DFT results

Crystal; Symmetry; System; Theory; Remark; Result
InAlMgO4; R3m, #160; -; r2SCAN+D3(BJ)-ATM; -; mh* (harmonic average over directions) 2.660 m_0
NaH4N3C3O4; P-1, #2; -1% axial strain in the [001] direction; PBE+D3(BJ); doubtful; mh* (harmonic average over directions) 6.157 m_0
CdMg3F8; C2/m, #12; -; revPBE+D3(BJ); -; mh* (harmonic average over directions) 3.924 m_0
NaLi2F3; P2/m, #10; biaxial ε∥ = -0.5%, (010) plane; PBE; doubtful; mh* (harmonic average over directions) 2.563 m_0
ScAl4GaN6; P3m1, #156; -; r2SCAN+rVV10; -; mh* (harmonic average over directions) 0.848 m_0
hexagonal Na3Sb; -; biaxial ε∥ = +0.75%, (0001) plane; PBEsol; -; "mh* (harmonic average over directions) 0.180 m_0; strain energy per atom 0.103 meV/atom; ⟨σ∥⟩ (tension positive) 0.427 GPa"
InNbO4; P-4m2; -; PBEsol; -; mh* (harmonic average over directions) 1.555 m_0
PbMgF4; Pmn21, #31; -; LDA; -; mh* (harmonic average over directions) 2.598 m_0
TaVO5; P21/m, #11; under an applied pressure of 6 GPa; r2SCAN+rVV10; -; mh* (harmonic average over directions) 2.412 m_0
AlGa2PAs2; Imm2, #44; -; r²SCAN; -; "mh* (harmonic average over directions) 0.207 m_0; polycrystalline shear modulus in the Voigt-Reuss-Hill approximation 49.44 GPa; Hill Young's modulus EH 122.8 GPa; polycrystalline Poisson's ratio ν (Hill average) 0.241; empirically predicted hardness HV 7.465 GPa"
WMoSe3Te; -; ultrathin sheet, +1.5% in-plane uniaxial strain perpendicular to the shortest lattice vector; RPBE; -; mh* (harmonic average over directions) 0.545 m_0
NbReS2Se2; Cm; -; PBE+D3(BJ); -; mh* (harmonic average over directions) 0.779 m_0